fluorinated wurtzite ZnO(10-10) with 11.9 F per nm², intact adsorbed EtOH, adsorbate coverage of 0.75 per nm²; r²SCAN on r²SCAN+rVV10 geometries (remark: the surface is metastable, as it has a lower form); ΔE_vac (adsorbate-covered minus adsorbate-free surface): -0.51 eV
ferroelectric orthorhombic HfO2, pair made of the O self-interstitial and Ti at the Hf position, charge -1, spin 1/2, about C1 symmetry, nucleus: O with 1 Ti at 1.92 Å, 1 O at 2.02 Å and 2 Hf at 2.08 to 2.39 Å, part of the defect, 2.02 Å from the atom with the most spin; PBEsol on HSE06 geometries (remark: this charge is never the stable one; the electron may be partly the host's own); Fermi contact hyperfine coupling a_iso of ¹⁷O: -57.5 MHz; ¹⁷O dipolar hyperfine coupling T (A∥ = a_iso + 2T): -57.2 MHz; ¹⁷O NQCC: -5.18 MHz; N↑ − N↓ in the atom's Voronoi cell: 0.361 electrons
monoclinic ZrO2 (space group P21/c, no. 14), pair made of F in an interstitial position and Cl at the O position, minimum-energy configuration at every charge state; HSE (remark: the supercell may bias an open shell's anisotropy; not checked against measurements); thermodynamic transition level ε(0/-1) relative to the valence band maximum at a hydrostatic volumetric strain of -1.5%: 5.053 eV; thermodynamic transition level ε(0/-1) relative to the valence band maximum at a hydrostatic volumetric strain of +1.5%: 4.983 eV; (0/-1) charge transition level above the VBM at -2% biaxial strain in the (001) plane: 5.131 eV; (0/-1) charge transition level above the VBM at +2% biaxial strain in the (001) plane: 4.932 eV; defect level E(0/-1) − Ev, uniaxially stressed along [100] to -1% strain: 5.057 eV; defect level E(0/-1) − Ev, uniaxially stressed along [100] to +1% strain: 4.964 eV
adsorbate-free W(110), gain peak (mostly the umbrella of CH3 bonded to Si) in the infrared difference spectrum (after less before, reacting groups only, field normal to the surface, 20 cm-1 line width) of the step SiMe3(NMe2) → SiMe3* + NMe2*, 1.1 nm² supercell; r²SCAN+rVV10 (remark: such values missed their lab check in r2SCAN+rVV10; the product may have lower forms); harmonic vibrational frequency: 1229 cm-1
α-cristobalite SiO2(101) with 4.9 single silanols per nm², gain peak (mostly the O-H stretch of OH bonded to Si) in the infrared difference spectrum (after less before, reacting groups only, field normal to the surface, 20 cm-1 line width) of the step Si-O-H* + HfCl4 → Si-O-HfCl3* + HCl (earlier: SiCl4 binds at O-H and loses Cl as HCl, then H2O replaces the grafted group's Cl with OH, releasing HCl (three times)), 1.6 nm² cell; r²SCAN+rVV10 (remark: such values missed their lab check in r2SCAN+rVV10; the product may have lower forms); harmonic vibrational frequency: 3876 cm-1
distorted cubic TaN(100) without adsorbates, surface Ta atom (bonded to 5 N, and to Cl of the adsorbate; 0.5 Å below the adsorbate-free surface's top heavy atom; one of 3 alike) beside reacted GaCl3 (split into Cl2Ga (on Ta) and Cl (on Ta)), adsorbate coverage of 0.65 per nm²; r²SCAN ΔSCF on r²SCAN+rVV10 geometries (remark: its lab check passed, but had no case like this; the thin slab distorts; the surface is metastable, as it has a lower form; the slab is probably too thin, so it may be 0.4 eV off; its calibration, in a metal, may not carry over; other products may be lower); binding energy of the Ta 4f7/2 photoemission line (zero at the Fermi level, calibrated using one measured line): 24.04 eV
N-on-O substitutional defect near the amorphous Al2O3/amorphous InGa3Zn2O8 heterointerface, 6.3 Å deep in a-InGa3Zn2O8, measured from interface 1; HSE (remark: one site in one model; one charge is only metastable; includes a wider rearrangement of the stack; an unsure charge correction; its depth differs with its charge; this method missed its lab check); trap energy ET − EV for the +3/+2 transition, with respect to the a-InGa3Zn2O8 valence band: 4.25 eV
the third intermediate in the aqueous cleavage of the Si-N bond of Si(NH2)3-N(SiH3)2 (a cluster model of silicon nitride) by H2O2 (keeping its O-O bond), 3 further explicit waters, etchant at 1 mol/L, associative path; at this point: adduct; B3LYP-D4/C-PCM; Si–N distance to the leaving group: 1.834 angstrom